In3 S2 Se2 (space group C2/m) by PBEsol → volume per atom 23.3 Å^3/atom
RaCuCdF7 (space group P21/c) by Boltzmann equation in r²SCAN+U (remark: without scattering by spins) → ratio of maximum to minimum directional lattice thermal conductivity at 300 K from the Boltzmann transport equation with r2SCAN+U 1.04, lattice thermal conductivity along the least conductive direction at 300 K (BTE, r2SCAN+U) 0.80 W/m-K, average κ_lat (r2SCAN+U, 300 K) 0.818 W/m-K
BiSbS3 (space group Pnma) by HSE06+D3 → calculated Eg 1.78 eV
zirconium niobium carbide (ZrNbC2) (space group R-3m) by r2SCAN → 1/α at 30.4 nm (TDDFT) 6.9 nm, 1/α at 58.4 nm (TDDFT) 7.9 nm, 30.4 nm reflectivity calculated with time-dependent DFT 4.24 %, 58.4 nm reflectivity calculated with time-dependent DFT 30.8 %